DFT results

Within HSE06 hybrid DFT, gallium-site zinc adjacent to gallium-site zinc (Zn_{Ga}–Zn_{Ga}) in β-Ga2O3 [C2/m, no. 12] (charge -1, spin 1/2, on the Ga site with 4 O at a mean 1.84 Å and the Ga site with 4 O at a mean 1.84 Å, about Cs symmetry, nucleus: Ga with 6 O at 1.95 to 2.02 Å, 3.46 Å from the atom with the most spin) (remark: the isotropic part lacks core polarization) is found to have an isotropic ⁶⁹Ga hyperfine coupling a of -7.21 MHz and an axial ⁶⁹Ga hyperfine coupling b (A∥ = a + 2b) of 0.43 MHz.
The reaction Mn(CF3COO)* + Cl* + CF3COOH(g) → Mn(CF3COO)2* + HCl(g) at a top Mn atom (originally bonded to 5 Cl) on MnCl2 surface with (10-14) orientation (1.58 nm² surface cell) was studied in RPBE//r²SCAN+rVV10 (remark: not checked against measurements), where its reaction energy of the ligand's uptake equals 0.57 eV.
Within DD-PBE0 on HSE06 geometries, silicon-site germanium adjacent to silicon-site magnesium (Ge_{Si}–Mg_{Si}) in β-N4Si3 (charge -1, spin 1/2, about Cs symmetry, nucleus: Si with 4 N at 1.73 to 1.74 Å, 3.31 Å from the atom with the most spin, mean of 2 alike) is found to have a net spin on the atom (in its Voronoi cell) of 0.000 electrons.
Within HSE06 ΔSCF on r²SCAN geometries, silicon-site gold (Au_{Si}) in zinc-blende GeSi (an ordered alloy, charge -1, atom: Si with 4 Ge at 2.35 to 2.40 Å, 4.0 Å from the defect) (remark: such values missed their lab check; the ground state's spin is unsure; one k-point can split like atoms by about 0.3 eV; the frozen core may make Si's shifts 10 to 20% too large) is found to have a core-level Si 2p binding-energy shift (relative to the perfect crystal) of -0.43 eV.
Within HSE06 hybrid DFT, aluminum-site lithium adjacent to nitrogen-site sulfur (Li_{Al}–S_{N}) in wurtzite AlN [P63mc, no. 186] (global-minimum configuration found for each charge state) (remark: not checked against measurements) is found to have a lowest principal value of the elastic dipole (positive if it expands the crystal) (charge 0) of 12.8 eV, a middle principal value of the elastic dipole (positive if it expands the crystal) (charge 0) of 19.5 eV and a highest principal value of the elastic dipole (positive if it expands the crystal) (charge 0) of 19.6 eV.
amorphous Zn2SiO4 was studied in DD-PBE0 on r²SCAN+rVV10 cells (remark: a learned potential made the glass), where its calculated gap with tail states equals 5.62 eV.
Within RPBE, a 2-atom Sn cluster on bare TaC(100) (lowest form found, unreacted with the surface) (remark: the same calculation in r2SCAN+rVV10 missed its lab check) is found to have a binding energy per atom against isolated adatoms (positive if bound) of 0.07 eV, an energy to detach one atom as an isolated adatom of 0.14 eV and a binding energy per atom against free atoms (positive if bound) of 2.93 eV.
Within HSE06 on r²SCAN+rVV10 geometries, tetragonal (P42/nmc) ZrO2:Ga with Ga at a cation-site fraction of 6.25% and compensating V_O at an O-site fraction of 1.56% (coherent with the (111) plane of the polar phase at -3% biaxial strain, in its own most stable orientation, one SQS supercell (Zr30Ga2O63)) (remark: the same calculation in r2SCAN+rVV10 missed its lab check) is found to have an energy relative to the antipolar Pbca film of -64.7 meV per formula unit.